First-principles data

## HfPtZn (space group Cmcm)
PBEsol results
K0: 175 GPa

## BaPt₂Al (space group Pmmn)
r2SCAN results
ρ_calc: 9.70 g cm⁻³
energy relative to the most stable decomposition products: 17 meV per atom
E_coh per atom: 5.23 eV per atom
D(EF): 0.36 per eV per atom

## CsLuMgTe3 (space group Cmcm), (010) surface
r2SCAN results
surface formation energy: 0.2 J/m^2

## SrLaInO₄ (space group Pnma), (2 1 0) slab
r2SCAN results
IP: 4.9 eV

## Ho₅Pt₂Te₂ (space group Cmcm)
HSE06 results
remark: 4f levels left out
calculated energy band gap: 0.0 eV

## Y2Sc3Rh2 (space group C2/m), (100) surface
r2SCAN results
work function Φ: 3.3 eV

## Ti₂NbO₆ (space group Cmmm)
r2SCAN results
ρ_calc: 4.80 g cm⁻³
energy relative to the most stable decomposition products: 12 meV per atom
E_coh per atom: 6.79 eV per atom
D(EF): 0.27 per eV per atom

## K₂SrAu₄ (space group R3̄m)
r2SCAN+rVV10 results
ρ_calc: 6.75 g cm⁻³
energy relative to the most stable decomposition products: 37 meV per atom
E_coh per atom: 3.16 eV per atom
D(EF): 0.32 per eV per atom

## MgZn₃S₄ (space group P4̄3m), (2 1 0) slab
r2SCAN results
surface formation energy: 0.8 J/m^2

## SrHfP₂ (space group R3̄m), (101̄4) slab, slab: large
RPBE results
energy of hydrogen adsorption with the revised Perdew–Burke–Ernzerhof (RPBE) functional: 0.24 eV

## Lu₁₁Y₁₂ZrO₂₆(O₂)₁₁ (space group P1)
HSE06 results
calculated energy band gap: 3.3 eV

## Ca3Ni2Ge3 (space group Cmcm)
r2SCAN results
mean atomic volume: 20 Å^3/atom